First-principles data

[r2SCAN meta-GGA] Ca5Ru9Si4 (R-3m): magnetic moment = 0.14 μB per atom
[r²SCAN+D4] (C2H8N)2(Br2)Br2 (P-1): magnetic moment = 0.00 μB per atom
[r²SCAN+D4] C3H6S3 (Pmn21): magnetic moment = 0.00 μB per atom
[r2SCAN meta-GGA] Al2Co15Th2 (R-3m): magnetic moment = 1.18 μB per atom
[r²SCAN+rVV10] LiSeTl (P63/mmc): magnetic moment = 0.00 μB per atom
[DFT (PBE)] BCoFe2 (Pna21): magnetic moment = 1.37 μB per atom
[r2SCAN meta-GGA] NaC4N3 (Pmmn): magnetic moment = 0.00 μB per atom
[r2SCAN meta-GGA] Pb4PrTe5 (R-3m) (remark: 4f moments left out): magnetic moment = 0.00 μB per atom